Compound	Symmetry	Case	Method	Remark	Result
TlCdCl3	Imma, No. 74	-	r2SCAN+rVV10	-	computed widest gap near the Fermi level 2.928 eV; computed gap between filled and empty levels 2.928 eV
Au2In(101) surface	I4/mcm, No. 140	11.4 Å thin film	GAM	doubtful: it includes the strain energy of another functional's geometry	surface energy 0.3 J/m2
AuSn	Pnma	(110) surface, 9.9 Å film	HSE	-	work function 4.2 eV
Sc3NiAl3Si2	-	thin (10-10)-oriented layer, slab thickness of about 11 Å, surface indexed in the ordered cell	HSE	-	density of states within about 0.2 eV of the Fermi level 0.215 states/eV per atom
KNaGdTaO5	P4/nmm, No. 129	-	r²SCAN	-	volume 15 Å³/atom
Ta6CrRu(100) surface	I4/mmm, No. 139	4.5 Å thin film	HSE	-	density of states within about 0.2 eV of the Fermi level 0.880 states/eV per atom
PtAlO4	I4_1md, No. 109	neutral missing platinum atom (v_Pt), 24 atoms per supercell, pure elements as reference	MS-PBEl	doubtful: it includes the strain energy of another functional's geometry	formation energy 7.7 eV
AgMnO4(010) surface	P2_1/c, No. 14	8.3 Å thin film	r²SCAN	-	surface energy 0.3 J/m2
GeBiGaTe4	R3m, No. 160	-	rev-vdW-DF2	-	volume 30 Å³/atom
RuAsO4	I4_1md, No. 109	sulfur replacing oxygen (S_O) (next to 2 As and 1 Ru), 1 in every 16 substituted	GGA-PBEsol	doubtful: the cell isn't fully relaxed	substitution energy 3.1 eV
KNi2Se2	I4/mmm	-	r²SCAN	-	density 5.236 g/cm³; mean distance to the nearest neighbour 2.562 Å; mean distance from Se to its 4 nearest neighbours 2.358 Å
V7Pt	Im-3m, No. 229	nickel replacing platinum (Ni_Pt), 1 in every 4 substituted	r²SCAN	-	lattice constant a 5.955 Å; mean distance from the doped site to its 8 nearest neighbours 2.534 Å; change in volume per atom -1.033 %
Ru4Pt	P6_3/mmc, No. 194	gold replacing platinum (Au_Pt), Au doping level: 25%	r²SCAN	-	density of states within about 0.4 eV of the Fermi level 0.907 states/eV per atom
YRuAl11	C2/m	-	HSE	-	density of states within about 0.4 eV of the Fermi level 0.344 states/eV per atom
Ir3Ni	Fmmm, No. 69	-	r²SCAN	-	density of states within about 0.4 eV of the Fermi level 1.170 states/eV per atom
CuZn2GaSe4	R3m	neutral Zn vacancy (site 2 of 2), 32-atom cell, from the pure elements	LDA	doubtful: it includes the strain energy of another functional's geometry	formation energy 0.7 eV
PbZrO3(001) surface	P2_1/c, No. 14	11.3 Å thin film	r²SCAN	-	ionization potential 5.9 eV
ordered Sn0.25Si0.25Ge0.5	C222, No. 21	neutral missing silicon atom (v_Si) (site 1 of 2), 24 atoms per supercell, pure elements as reference	GGA-PBEsol	doubtful: it relaxed to a cell whose proportions differ from the given one's by over 8%	formation energy 2.1 eV
Sr2HfS4(100) surface	Pbam, No. 55	14.6 Å thin film	HSE	-	computed smallest direct gap 2.499 eV
Ca3Ni3Ga8	P-1, No. 2	zinc replacing gallium (Zn_Ga) (7-fold site), 1 in every 16 substituted	HSE	-	substitution energy 0.4 eV
Sc5Pt4Sn(101) surface	P4/mmm, No. 123	12.8 Å thin film	LDA	-	work function 3.6 eV
Na4In4As3P	P1	-	r2SCAN+D3(BJ)	doubtful: it includes the strain energy of another functional's geometry	formation energy -0.5 eV/atom
Pt12HfIn7	P-6m2	close pair	r²SCAN	doubtful: the reference from which the result counts may be unsound	interaction energy of the pair (negative for attraction) -0.148 eV
Sr3Cu2Ge3	Cmcm	(001) surface, 7.9 Å film	HSE12s	-	work function 3.6 eV